1. orthorhombic TlNpTaO$_{6}$ (space group Imma, No. 74): r²SCAN+U average net Bader charge per Tl atom 0.87 e, average net Bader charge per Np atom 2.91 e, average net Bader charge per Ta atom 3.07 e, average net Bader charge per O atom -1.14 e
2. hexagonal HfNiAs (space group P$\bar{6}$m2, No. 187): DFT (r2SCAN) average net Bader charge per Hf atom 1.74 e, average net Bader charge per Ni atom -0.67 e, average net Bader charge per As atom -1.07 e
3. trigonal Ba$_{3}$Fe$_{2}$TiO$_{9}$ (space group P$\bar{3}$m1, No. 164): r²SCAN+U average net Bader charge per Ba atom 1.58 e, average net Bader charge per Fe atom 1.94 e, average net Bader charge per Ti atom 2.33 e, average net Bader charge per O atom -1.22 e
4. LuPd2Sn (space group Fm-3m): DFT (r2SCAN) average net Bader charge per Lu atom 1.68 e, average net Bader charge per Pd atom -0.88 e, average net Bader charge per Sn atom 0.08 e
5. hexagonal Zr$_{3}$NiPt$_{2}$Zn$_{3}$ (space group P$\bar{6}$2m, No. 189): DFT (r2SCAN) average net Bader charge per Zr atom 1.71 e, average net Bader charge per Ni atom -0.89 e, average net Bader charge per Pt atom -1.94 e, average net Bader charge per Zn atom -0.13 e
6. CrSnMoO6 (space group P42nm): r²SCAN+U average net Bader charge per Cr atom 1.94 e, average net Bader charge per Sn atom 2.61 e, average net Bader charge per Mo atom 2.70 e, average net Bader charge per O atom -1.21 e
7. orthorhombic PdPtB (space group Pmn2$_{1}$, No. 31): DFT (r2SCAN) average net Bader charge per Pd atom 0.02 e, average net Bader charge per Pt atom -0.38 e, average net Bader charge per B atom 0.36 e
8. CaNiRu (space group Imma): DFT (r2SCAN) average net Bader charge per Ca atom 1.29 e, average net Bader charge per Ni atom -0.49 e, average net Bader charge per Ru atom -0.80 e